DFT results

With DFT (PBE), we obtain for hexagonal MoHfN2 (11-20) (space group P-6m2) (10.8 Å thin film) (remark: doubtful: it includes the strain energy of another functional's geometry) a surface energy σ of 1.40 J/m².
With PET-MAD-S 1.6 (machine-learned potential), we obtain for orthorhombic AlGaAs2 (110) (space group Pmn21) (10.8 Å thin film) a surface energy σ of 1.23 J/m².
With r²SCAN+D3(BJ)-ATM, we obtain for tetragonal TiZrSr2O6 (100) (space group I4/m) (8.3 Å thin film) a surface energy σ of 1.39 J/m².
Calculations on the (100) surface of ZrTiSi2 (space group Pmn21) (5.6 Å film) with AM05 (remark: doubtful: it includes the strain energy of another functional's geometry) yield a surface energy σ of 2.11 J/m².
Calculations on the (001) surface of monoclinic CuF2 (space group P21/c) (7.0 Å film) with DFT (r2SCAN) (remark: doubtful: it includes the strain energy of another functional's geometry) yield a surface energy σ of 0.78 J/m².
With DFT (r2SCAN), we obtain for chalcopyrite magnesium silicon diphosphide (110) (8.1 Å thin film) a surface energy σ of 0.90 J/m².
With vdW-DF-cx, we obtain for the (110) surface of SnSi2 (space group I4/mmm) (7.1 Å film) a surface energy σ of 0.87 J/m².
Calculations on rocksalt calcium monotelluride (001) (18.9 Å thin film) with DFT (PBEsol) yield a surface energy σ of 0.35 J/m².
Calculations on trigonal Mg3SSe2 (11-20) (space group P3m1) (8.3 Å thin film) with DFT (LDA) (remark: doubtful: it includes the strain energy of another functional's geometry) yield a surface energy σ of 0.62 J/m².
With MEAM (force field), we obtain for bcc elemental lithium (110) (12.1 Å thin film) a surface energy σ of 0.38 J/m².
With PET-OMat-S (machine-learned potential), we obtain for the (10-10) surface of Pt2Si (space group P-62m) (5.6 Å film) a surface energy σ of 1.48 J/m².
With DFT (PBEsol), we obtain for tetragonal ZnNiMn2 (110) (space group P4/mmm) (4.1 Å thin film) (remark: doubtful: it includes the strain energy of another functional's geometry) a surface energy σ of 1.80 J/m².